Simulation summary

At the B3LYP-D4/C-PCM level, the second intermediate in the aqueous cleavage of the Ge-Ge bond of Ge(GeH3)(OH)2-GeH3 (a cluster model of germanium) by F⁻ (no further explicit waters, etchant at 1 mol/L, associative path; at this point: with the bond broken and a new group on the center) shows a Ge-Ge distance (bond to the leaving group) of 4.154 Å, a Ge-F distance (new bond) of 1.807 Å and an angle between the new bond and the bond to the leaving group of 104 degrees.
At the B3LYP-D4/C-PCM level, aqueous Ge(OH)-Ge at a corner of a ten-atom cage cut from germanium and capped with H, as on a (111) face (prior to attack on the bond marked by the dash) shows a Ge-Ge distance (bond to the leaving group) of 2.448 Å.
According to B3LYP-D4/C-PCM, the transition state in the aqueous oxidation of the Ge-Ge bond of GeH(GeH3)2-GeH3 (a cluster model of germanium) by peracetic acid (3 further explicit waters, etchant at 1 mol/L, one-step oxidation; at this point: 2 Ge-O bonds form, Ge-Ge breaks, O-O breaks and H transfer) has a Ge-Ge distance (bond to the leaving group) of 2.582 Å, a magnitude of the imaginary frequency of 522 cm-1, a Ge-O distance (forming bond) of 2.421 Å and an angle between the forming bond and the bond to the leaving group of 58 degrees.
At the B3LYP-D4/C-PCM level, the second transition state in the aqueous oxidation of the Ge-Ge bond of Ge(OH)2F-GeH3 (a cluster model of germanium) by HO2⁻ (3 further explicit waters, etchant at 1 mol/L, multistep oxidation; at this point: Ge-O forms, Ge-Ge breaks and O-O breaks) shows a Ge-Ge distance (bond to the leaving group) of 2.582 Å and a magnitude of the imaginary frequency of 508 cm-1.
According to B3LYP-D4/C-PCM, the first transition state in the aqueous cleavage of the Ge-Ge bond of GeH(GeH3)(OH)-GeH3 (a cluster model of germanium) by OH⁻ with N(CH3)4⁺ (3 further explicit waters, etchant at 1 mol/L, its parts already together, associative path; at this point: Ge-O forms and H transfer) has a Ge-Ge distance (bond to the leaving group) of 2.431 Å, a magnitude of the imaginary frequency of 870 cm-1, a Ge-O distance (forming bond) of 2.740 Å and an angle between the forming bond and the bond to the leaving group of 78 degrees.
According to B3LYP-D4/C-PCM, the second intermediate in the aqueous cleavage of the Ge-Ge bond of Ge(GeH3)(OH)F-GeH3 (a cluster model of germanium) by water (3 further explicit waters, in pure water, associative path; at this point: with the bond broken and a new group on the center) has a Ge-Ge distance (bond to the leaving group) of 4.309 Å.